{"compound": "SiO₂", "space_group": "P6₂22, no. 180", "system": "applied [11̄00]–[112̄0] shear of +1.5%", "method": "PBE+D3(BJ)", "effective mass of electrons [mₑ]": 0.53, "expt.": "SiO2 (amorphous): electron mass 0.5 m_e (film, tunnelling effective mass, thermally grown thin oxide, Fowler-Nordheim tunnelling)"}
{"compound": "MgGeSb₂", "space_group": "Pna2₁, no. 33", "system": "(001) biaxial strain, ε = -0.5%", "method": "PBEsol", "effective mass of electrons [mₑ]": 0.34}
{"compound": "YGaN2", "space_group": "Pmc21", "method": "r2SCAN", "effective mass of electrons [mₑ]": 0.25}
{"compound": "ordered Sc₀.₅Al₀.₅N", "space_group": "P4/mmm, no. 123", "method": "LDA", "effective mass of electrons [mₑ]": 0.18}
{"compound": "Th2N2BrCl", "space_group": "P21/m", "system": "+3% biaxial strain in the (001) plane, other dimensions held", "method": "r2SCAN", "effective mass of electrons [mₑ]": 0.83}
{"compound": "SnCdSi₂O₆", "space_group": "C2/c, no. 15", "method": "LDA", "effective mass of electrons [mₑ]": 1.69}
{"compound": "YScIn2N4", "space_group": "P2/m", "method": "PBEsol", "effective mass of electrons [mₑ]": 0.28}
{"compound": "PbF₄", "system": "sheet", "method": "r²SCAN+SOC", "effective mass of electrons [mₑ]": 0.99}
{"compound": "ZnPbS₂", "space_group": "R3m, no. 160", "method": "PBE", "effective mass of electrons [mₑ]": 0.46}
{"compound": "MoSeTe", "space_group": "R3m, no. 160", "method": "WC", "effective mass of electrons [mₑ]": 0.48}
{"compound": "SnGeS2", "space_group": "Pmc21", "method": "LDA", "effective mass of electrons [mₑ]": 0.38}
{"compound": "ordered ZnTe₀.₇₅S₀.₂₅", "space_group": "Cc, no. 9", "system": "P1-ordered, unlike-pair fraction 42%", "method": "PBEsol", "effective mass of electrons [mₑ]": 0.11}
{"compound": "SnCaCl₄", "space_group": "P4/nmm, no. 129", "system": "pressure: 4 GPa", "method": "LDA", "effective mass of electrons [mₑ]": 0.49}
{"compound": "ordered WS₁.₂₅Se₀.₇₅", "space_group": "P3m1, no. 156", "system": "(0001) biaxial strain, ε = -2%", "method": "GFN1-xTB (tight binding)", "effective mass of electrons [mₑ]": 0.78}
{"compound": "CsRbSnF6", "space_group": "P-3m1", "system": "P-3m1 order with 100% unlike pairs", "method": "PBEsol", "effective mass of electrons [mₑ]": 0.66}
{"compound": "MoS₂", "system": "sheet", "method": "GFN1-xTB (tight binding)", "effective mass of electrons [mₑ]": 0.53}
{"compound": "AlInYN₃", "space_group": "P3m1, no. 156", "method": "WC", "effective mass of electrons [mₑ]": 0.43}
{"compound": "InTl₂SbS₄", "space_group": "P4̄2m, no. 111", "method": "PBE", "effective mass of electrons [mₑ]": 0.41}
{"compound": "14H-SiC", "space_group": "P3m1", "system": "+1.5% biaxial strain in the (10-10) plane, other dimensions held", "method": "PBE", "effective mass of electrons [mₑ]": 0.47, "expt.": "unstrained SiC (α, wurtzite, P63mc): electron mass 0.6 m_e"}
{"compound": "SrFBr", "space_group": "P4/nmm", "system": "on the lattice of SrFCl", "method": "LDA (VWN)", "effective mass of electrons [mₑ]": 0.46}
{"compound": "SiC₃", "space_group": "Imm2, no. 44", "method": "PBEsol", "remark": "doubtful: the gap is so narrow that the bands may be inverted", "effective mass of electrons [mₑ]": 0.41}
{"compound": "Au₃KS₂", "space_group": "C2/m, no. 12", "method": "PBE", "effective mass of electrons [mₑ]": 0.37}
{"compound": "Ga5AlP6", "space_group": "Pm", "method": "LDA", "remark": "doubtful", "effective mass of electrons [mₑ]": 0.19}
{"compound": "In2TeSe", "space_group": "Cm", "system": "-1.2% biaxial strain in the (001) plane", "method": "PBE+D3(BJ)", "effective mass of electrons [mₑ]": 0.07}
{"compound": "Na₂CO₃", "space_group": "C2/m, no. 12", "system": "(001) biaxial strain, ε = +1.5%", "method": "PBEsol", "effective mass of electrons [mₑ]": 0.61}
{"compound": "ordered Cd₀.₅Mg₀.₅Se", "space_group": "P3m1, no. 156", "method": "PBEsol", "effective mass of electrons [mₑ]": 0.12}
{"compound": "Zn₂SnMgO₄", "space_group": "C2/m, no. 12", "method": "PBE+D3(BJ)", "effective mass of electrons [mₑ]": 0.68}
{"compound": "HgAsNI₂", "space_group": "Amm2, no. 38", "method": "LDA", "effective mass of electrons [mₑ]": 0.69}
{"compound": "SnPbSc₂O₆", "space_group": "R3, no. 146", "system": "applied [11̄00]–[112̄0] shear of +6.75%", "method": "PBEsol", "effective mass of electrons [mₑ]": 0.76}
{"compound": "orthorhombic CaBr₂", "system": "(100) biaxial strain, ε = -1.2%", "method": "PBEsol", "effective mass of electrons [mₑ]": 0.79}
{"compound": "CuCNTe", "space_group": "R3m, no. 160", "method": "PBEsol+U", "effective mass of electrons [mₑ]": 0.68}
{"compound": "BiCd₂Ba₂AsF₂", "space_group": "P4mm, no. 99", "system": "(001) biaxial strain, ε = -1%", "method": "PBE", "effective mass of electrons [mₑ]": 0.21}